Computed values

Calculations on tetragonal CdIn2GeAs4 (I-42m) with r2SCAN+rVV10 yield an energy separation between the two highest valence bands of 0.02 eV. Calculations on monoclinic Pb10O4(BO3)3I3 (Cc) with DFT-r2SCAN yield an energy separation between the two highest valence bands of 0.00 eV.